Task: estimate the r²SCAN result for Zn5PdBa2 [Cmcm].
Answer: N(E_F) 0.41 per eV per atom